Formula; Symmetry; Functional; Result
Co6ZnGa5; Cmmm, No. 65; r2SCAN; "field gradient Vzz (Zn) -0.69 ×10²¹ V/m²; field gradient's asymmetry (Zn) 0.29; quadrupole coupling size (Zn) 2.05 MHz; highest NQR line (Zn) 0.605 MHz"
K2WO2F4; C2/m, No. 12; r2SCAN; distance to the next valence band 0.33 eV